When a neutral Cl interstitial in Cs2RbAlCl6 (space group Fm-3m) (30-atom cell) is calculated with DD-r2SCANH, the calculated energy separation between the highest filled and lowest empty states is 4.364 eV, the M_tot per cell is 1 μB and the highest spin moment of any atom is 0.656 μB. When substitutional Au on the Hg site (AuHg) (site 1 of 4) in cadmium mercury zinc telluride (CdHg4Zn3Te8) (space group #8) (1/12 substitution) is calculated with r2SCAN, the calculated energy separation between the highest filled and lowest empty states is 0.000 eV. When substitutional S on the O site (SO) (4-fold site) in copper tungsten oxide (Cu2WO5) (space group #12) (1/20 substitution) is calculated with HSE06, the calculated energy separation between the highest filled and lowest empty states is 2.387 eV, the M_tot per cell is 8 μB and the highest spin moment of any atom is 0.769 μB. When substitutional Hg on the Sb site (HgSb) in ScTl2SbTe4 (space group #10) (1/4 substitution) is calculated with PBEsol, the calculated energy separation between the highest filled and lowest empty states is 0.000 eV. When substitutional Ru on the Pt site (RuPt) (site 3 of 3) in platinous sulfide (PtS) (space group #84) (doped with 6.25% ruthenium) is calculated with GFN1-xTB (tight binding), the calculated energy separation between the highest filled and lowest empty states is 0.019 eV. We ran HSE06 on ScVP2O8 (space group #12) and found that its calculated energy separation between the highest filled and lowest empty states is 3.392 eV and its highest spin moment of any atom is 1.638 μB. We ran HSE06 on a neutral Se-on-Te antisite defect (SeTe) (next to 1 Cd and 3 Hg) in Cd2Hg3Se2Te3 (space group #8) (30-atom host supercell) and found that its calculated energy separation between the highest filled and lowest empty states is 0.081 eV. We ran vdW-DF-cx on substitutional K on the Mo site (KMo) in α-molybdenum(IV) telluride (1/8 substitution) and found that its calculated energy separation between the highest filled and lowest empty states is 0.000 eV. We ran HSE12s on substitutional Ag on the Ti site (AgTi) in Ruddlesden-Popper distrontium titanate (1/5 substitution) and found that its calculated energy separation between the highest filled and lowest empty states is 1.970 eV, its M_tot per cell is 1 μB and its highest spin moment of any atom is 0.432 μB. When substitutional Sb on the S site (SbS) in β-gallium monosulfide (1/16 substitution) is calculated with rVV10, the calculated energy separation between the highest filled and lowest empty states is 0.000 eV. We ran CAM-B3LYP on a neutral missing O atom (VO) (next to 2 Ni and 2 Ti) in nickel titanium oxide (NiTi2O5) (space group #63) (48-atom host supercell) and found that its calculated energy separation between the highest filled and lowest empty states is 3.036 eV, its M_tot per cell is 10 μB and its highest spin moment of any atom is 1.726 μB. When a neutral native Ga interstitial (Ga_i) in indium gallium arsenide (In3GaAs4) (space group #25) (32-atom host supercell) is calculated with vdW-DF-cx, the calculated energy separation between the highest filled and lowest empty states is 0.000 eV. We ran optB86b-vdW on substitutional B on the O site (BO) (next to 1 Mg and 3 Nb) in magnesium niobium oxide (Mg3Nb6O11) (space group #164) (1/22 substitution) and found that its calculated energy separation between the highest filled and lowest empty states is 0.000 eV. When Zn substituting for V in wolframite-type InVO4 (space group P2/c) (1 in 4) is calculated with HISS, the calculated energy separation between the highest filled and lowest empty states is 0.955 eV, the M_tot per cell is 3 μB and the highest spin moment of any atom is 0.883 μB. We ran HSE06 on substitutional Se on the As site (SeAs) in Ga6N2P3As (space group #156) (1/4 substitution) and found that its calculated energy separation between the highest filled and lowest empty states is 0.000 eV. When a neutral Cu interstitial in Sn2Si5CGe6 (space group P1) (28-atom cell) is calculated with LDA (remark: doubtful: the moment doesn't fit the electron count, so bands are partly filled on this k-mesh), the calculated energy separation between the highest filled and lowest empty states is 0.000 eV.